Calculated properties

Q: What does rev-vdW-DF2 give for HCOOH* dissociation into COOH* + H* on the Mo(110) surface at an acac coverage of 2.3 nm⁻² (1.75 nm² cell, acac: acetylacetonate) (remark: this method missed its lab check on clean surfaces' barriers; the layer has a lower arrangement that the search missed; the saddle is mainly another motion than the bond's breaking)?
A: The activation energy from the adsorbed reactant is 0.17 eV and the activation energy of the reverse reaction from the separately adsorbed products is 0.67 eV.